Computed values

[DFT-LDA] eta2-AlCu, (010) surface, d_slab = 4.0 Å: electron work function = 4.82 eV